Q: What does a mean-field microkinetic model on optB88-vdW//rev-vdW-DF2 (worse than guessing on published processes) give for thermal Mo ALD on Mo(111) with Mo((CH3)3CN)2(N(CH3)2)2 as the precursor and then HCOOH as the co-reactant (doses: 10 Pa for 2 s then 100 Pa for 10 s, with 5 s purges) (remark: this model missed its lab check; the model has no sink for the precursor's carbon, so any that stays limits growth; saturation is unsure, as dense layers rebuild the surface; no growth of Mo, with solid MoO2 favoured; that may be false, as this functional puts deposition too far uphill)?
A: The net GPC (Mo, 100 °C) is 0.00 atoms/nm².

Task: estimate the harmonic transition-state theory on r2SCAN+rVV10//rev-vdW-DF2 result for the reaction Ti(N(CH3)2)2Cl2* → Ti(N(CH3)2)2Cl* + Cl* on Si/Ti-terminated Ti5Si3(0001) (remark: the same calculation in rev-vdW-DF2 missed its lab check on barriers; run without spin, with rev-vdW-DF2's change with spin added; the program warned about an electronic state; the barrier may be far too high, as the path may not begin at the reactant's lowest pose; it probably has a faster way to split).
Answer: lg(k_fwd/s⁻¹) at 200 °C 6.9, lg(k_fwd/s⁻¹) at 300 °C 7.9, lg(k_fwd/s⁻¹) at 400 °C 8.5, log10 of the backward rate constant in site⁻¹ s⁻¹ at 300 °C and unit coverages -4.5 and log10 γ at 300 °C, γ = reaction probability per gas-surface collision 0.0

Q: What does rev-vdW-DF2 give for the reaction TaCp2N* → TaCp2* + N* on N-terminated ε-TaN(10-11) (remark: this method missed its lab check; an adsorbate's ring lies on the surface, and has nearly left its metal; the saddle has no imaginary mode on a rigid slab; the barrier may be far too high, as the path may not begin at the reactant's lowest pose)?
A: The reaction barrier measured from the adsorbed reactant is 1.48 eV.

Task: estimate the r2SCAN+rVV10 result for the reaction Si-N + HCl → Si-Cl + H-N of one molecule with one Si-N bond in hydrogenated amorphous silicon carbonitride (a-SiCN:H, 21 at.% H, Si46N32C26H28 cell) (lowest found in a search over such bonds) (remark: barely checked against measurements; the glass is a bond-switching model; this glass's gap and easiest reactions may be those of defects; probably about 0.2 eV too low, to judge by coupled cluster on molecules; the molecule may have easier ways to react; the attacked bond doesn't fully break).
Answer: E(TS) − E(free molecule) − E(empty glass) -0.42 eV